r2SCAN meta-GGA run on ScTaO4 (space group Cmmm) finished: volume = 11.9 Å³/atom
Boltzmann equation in PET-MAD, on a structure that the potential relaxed and DFT didn't run on La2Sn2O7 (space group Fd-3m), temperature: 300 finished: mean lattice thermal conductivity at 300 K by the Boltzmann equation in a learned potential = 6.20 W/(m K), lattice thermal conductivity in its best direction at 300 K by the Boltzmann equation in a learned potential = 6.20 W/(m K), lattice thermal conductivity in its worst direction at 300 K by the Boltzmann equation in a learned potential = 6.20 W/(m K), ratio of the best direction's lattice thermal conductivity to the worst's at 300 K by the Boltzmann equation in a learned potential = 1.00, mean lattice thermal conductivity with one isotope of each element at 300 K by the Boltzmann equation in a learned potential = 6.22 W/(m K), mean width of the phonons, as a share of their frequency, at 300 K by the Boltzmann equation in a learned potential = 2.16 %
r2SCAN meta-GGA run on Zr4Mo3Re2Tc3 (space group P-6m2) finished: net magnetic moment = 0.00 μB/atom
Boltzmann equation in r2SCAN+U+rVV10 run on spinel Ni2GeO4, temperature: 300 (remark: without scattering by spins) finished: mean lattice thermal conductivity in r2SCAN+U with dispersion forces at 300 K = 38.6 W/(m K), lattice thermal conductivity in its worst direction at 300 K by the Boltzmann equation in r2SCAN+U = 38.58 W/(m K), ratio of the best direction's lattice thermal conductivity to the worst's at 300 K by the Boltzmann equation in r2SCAN+U = 1.00
vdW-DF-cx run on Mo3N2 (space group P6_3/mmc) finished: density = 9.47 g/cm³, energy above competing phases = 2 meV/atom, states at Fermi level = 0.51 per eV per atom
r2SCAN meta-GGA run on Ta5Mo4B2 (space group Cmmm) finished: net magnetic moment = 0.00 μB/atom
r2SCAN meta-GGA run on Hf(CN2)2 (space group Pbcn) finished: volume = 16.1 Å³/atom
r2SCAN+rVV10 run on MgAl3NOF12 (space group Pmm2) finished: bulk modulus = 107 GPa
r2SCAN meta-GGA run on Hf3Al3C5 (space group P6_3/mmc) finished: formation energy = -0.72 eV/atom
Meep, on r2SCAN with the gap of HSE06 run on Y2AlTeSeBr3Cl2 (space group C2) finished: wire-grid extinction ratio at 193 nm = 48.0 dB, wire-grid transmittance at 193 nm = 27 %
Boltzmann equation in r2SCAN, with N's mass set to 1 run on Zr3N4 (space group Fd-3m), temperature: 300, mass of: N, mass: 1.0 finished: share of the lattice thermal conductivity that is tunnelling between modes at 300 K by the Boltzmann equation in r2SCAN, with one element's mass changed = 2.70 %, share of the heat-carrying phonons' scattering that is by four-phonon collisions at 300 K by the Boltzmann equation in r2SCAN, with one element's mass changed = 7.8 %, free path beyond which half of the heat is carried at 300 K by the Boltzmann equation in r2SCAN, with one element's mass changed = 78.6 nm, lattice thermal conductivity along a at 300 K by the Boltzmann equation in r2SCAN, with one element's mass changed = 15.08 W/(m K), lattice thermal conductivity along b at 300 K by the Boltzmann equation in r2SCAN, with one element's mass changed = 15.08 W/(m K), lattice thermal conductivity along c at 300 K by the Boltzmann equation in r2SCAN, with one element's mass changed = 15.08 W/(m K)
Boltzmann equation in the hybrid HSE06 run on YN (space group F-43m), temperature: 300 finished: mean lattice thermal conductivity in HSE06 at 300 K = 72.3 W/(m K), lattice thermal conductivity in its worst direction at 300 K by the Boltzmann equation in HSE06 = 72.28 W/(m K), ratio of the best direction's lattice thermal conductivity to the worst's at 300 K by the Boltzmann equation in HSE06 = 1.00, mean width of the phonons, as a share of their frequency, at 300 K by the Boltzmann equation in HSE06 = 0.60 %, share of the lattice thermal conductivity that is tunnelling between modes at 300 K by the Boltzmann equation in HSE06 = 0.28 %
r2SCAN meta-GGA run on WO3 (space group P21/c) finished: electronic permittivity = 5.35, lowest optical vibration at Γ = 57 cm⁻¹, highest vibration at Γ, with the longitudinal shift = 1071 cm⁻¹, mean frequency of the polar vibrations = 197 cm⁻¹; vs experimental value: WO3 (phase not stated): electronic permittivity 5 (298 K, evaporated film)
anisotropic Eliashberg theory in r2SCAN run on ScNb5C6 (space group C2/m), spin-orbit: if heavy finished: superconducting temperature by anisotropic Eliashberg theory in r2SCAN, with any correction for spin-orbit coupling = 7.9 K
Boltzmann equation in r2SCAN+U run on CuTi2O5 (space group C2/c) (remark: without scattering by spins) finished: ratio of the lattice thermal conductivity in r2SCAN+U at 300 K in the best direction to that in the worst = 1.4, lattice thermal conductivity in r2SCAN+U at 300 K in the worst direction = 4.77 W/(m K), mean lattice thermal conductivity at 300 K by the Boltzmann equation in r2SCAN+U = 5.45 W/(m K)
r2SCAN meta-GGA run on VFe6Co (space group I4/mmm) finished: net magnetic moment = 1.87 μB/atom
HSE06 hybrid DFT run on (SOF3)(BF4) (space group R3m) finished: computed band gap = 7.35 eV
r2SCAN meta-GGA run on BaLu2S4 (space group Pnma) finished: shear modulus = 39 GPa, Young's modulus = 98 GPa
Boltzmann equation in PET-MAD, on a structure that the potential relaxed and DFT didn't run on LiGa3SnP4 (space group P3m1), temperature: 300 finished: share of the lattice thermal conductivity that is tunnelling between modes at 300 K by the Boltzmann equation in a learned potential = 0.53 %, share of the heat-carrying phonons' scattering that is by four-phonon collisions at 300 K by the Boltzmann equation in a learned potential = 9.4 %, free path beyond which half of the heat is carried at 300 K by the Boltzmann equation in a learned potential = 88.9 nm, lattice thermal conductivity along a at 300 K by the Boltzmann equation in a learned potential = 21.30 W/(m K), lattice thermal conductivity along b at 300 K by the Boltzmann equation in a learned potential = 21.30 W/(m K), lattice thermal conductivity along c at 300 K by the Boltzmann equation in a learned potential = 3.25 W/(m K)
HSE06 hybrid DFT run on Se2S (space group C2) finished: computed least direct gap = 2.56 eV
HSE06 hybrid DFT run on MgZn3Be4Te8 (space group P-4) finished: formation energy = -0.59 eV/atom
r2SCAN meta-GGA run on Mg6Pd3Sn (space group Cmmm) finished: phonon-limited resistivity at 300 K along the best direction in r2SCAN = 10.61 μΩ cm
Boltzmann equation in PET-OMat, on a structure that the potential relaxed and DFT didn't run on MnGe4Te2 (space group P-3m1), temperature: 300 finished: mean width of the phonons, as a share of their frequency, at 300 K by the Boltzmann equation in a learned potential = 1.51 %, share of the lattice thermal conductivity that is tunnelling between modes at 300 K by the Boltzmann equation in a learned potential = 1.54 %, share of the heat-carrying phonons' scattering that is by four-phonon collisions at 300 K by the Boltzmann equation in a learned potential = 10.5 %, free path beyond which half of the heat is carried at 300 K by the Boltzmann equation in a learned potential = 30.4 nm
a calculation of effective masses (r2SCAN on HSE06's structure, without spin-orbit coupling) run on Al2OSe2 (space group P-3m1) finished: density-of-states mass of the electrons = 0.28 mₑ, density-of-states mass of the holes = 3.07 mₑ, mean hole mass = 1.03 mₑ, electrons' least distance to the next band, among the states near their edge = 0.57 eV, electron mass in the lightest direction = 0.21 mₑ, electron mass in the heaviest direction = 0.52 mₑ